DFT results

At the r2SCAN+rVV10 level, the reaction H(surface) + HI(g) → I(surface) + H2(g) on I-substituted H/4H-SiC(0001) (one H atop each outermost Si, 3.1 H per nm² replaced) (A = 0.98 nm² per surface cell) (remark: this method missed its lab check on metals; on the hexagonally stacked one of this polytype's two terraces) shows a coverage-averaged reaction energy, 0 → this coverage of -0.85 eV and an interval-averaged reaction energy (coverage from 1.0/nm² to the current coverage) of -0.85 eV.